Simulation summary

According to PET-OMat-S (machine-learned potential), GeIrPtSi in Pm (+1% biaxial strain in the (010) plane) has a volume of 16 Å³/atom. According to PET-MAD-S 1.6 (machine-learned potential), CN2Ta6 in P312 has an elastic constant C44 of 154.5 GPa. At the DFT (PBE) level, SnGeO4 in Pmn21 (+3.38% shear strain between [001] and [100]) (remark: doubtful: the differences between the cells may be largely numerical noise or rounding) shows an electron effective mass of 0.17 m_e. At the DFT (PBE) level, VMoSe3Te in P3m1 shows a magnetic moment of 0.1 μB/atom. According to optB88-vdW, Cd5Sn in R32 (remark: doubtful: the k-mesh, or the interpolation on it, may be too coarse) has a density of states within about 0.2 eV of the Fermi level of 0.423 states/eV per atom. According to SCAN, HfLaNO2 in Imma (remark: doubtful: it includes the strain energy of another functional's geometry) has an energy relative to the Pmma structure of -61.96 meV/atom. At the DFT-LDA level, AlMo3Nb3Rh in Pmm2 shows a calculated band gap of 0.0 eV. According to vdW-DF-cx, InN8Sc6Y in Cmmm (+3% biaxial strain in the (001) plane) has a hole mass (harmonic mean over directions) of 0.368 m_e, an energy relative to the unstrained cell of 27.83 meV/atom and a mean in-plane stress, positive in tension of 11.87 GPa.